Computed values

When B₄Mg₃ in Immm, #71 is calculated with anisotropic Eliashberg theory in r2SCAN, the r2SCAN superconducting critical temperature from the anisotropic Eliashberg equations is 0.1 K.
We ran r2SCAN+rVV10 on Cd₃Sb₂Se₆ in I4̄3m, #217 and found that its 90th-percentile phonon energy weighted by contribution to ionic screening is 27 meV.